Simulation summary

## Mg3Hf3Ir3InGa2 (space group Imm2, orthorhombic)
vdW-DF3-opt1 results
remark: doubtful: it includes the strain energy of another functional's geometry
formation energy per atom: -0.51 eV atom⁻¹

## CaZn2WAs4 (space group I-42m)
r2SCAN results
lowest zone-centre optic mode frequency (negative when imaginary): 38.00 cm⁻¹

## gold indium antimonide Au4In7Sb (space group P-43m, cubic)
PET-OMAD-S (machine-learned potential) results
mean atomic volume: 23.6 A^3/atom

## Cd3Hg2S5 (space group R3m), -3% uniaxial strain along [0001], other dimensions held
r²SCAN+D3(BJ) results
calculated smallest valence-to-conduction band gap at the same k-point: 0.625 eV

## Al2AsSb (space group R3m, rhombohedral), +1% [11-20] uniaxial strain
r2SCAN results
remark: without LO-TO splitting
highest optical phonon frequency at Γ: 360 cm⁻¹

## TiVTaC3 (space group Imm2)
LDA results
near-Fermi-level density of states (DOS, window half-width ≈ 0.2 eV): 0.389 states/eV per atom

## Al3BNP3 (space group Cm, monoclinic), at 4 GPa
LDA results
remark: doubtful: the gap is so narrow that the bands may be crossed or inverted
calculated band gap Eg: 0.06 eV

## Ti2PtNiGe2 (space group R3m), +2% uniaxial strain along [0001], other dimensions held
r2SCAN results
remark: without LO-TO splitting
highest optical phonon frequency at Γ: 288 cm⁻¹